Computed values

Within MACE-MPA-0 (machine-learned potential), SnS [P63/mmc] is found to have an energy per atom referenced to the Imm2 structure of 94.76 meV/atom.